Computed values

Bi2Ni5O12 in #12 was studied in HSE, where its theoretical Eg (direct) equals 1.57 eV.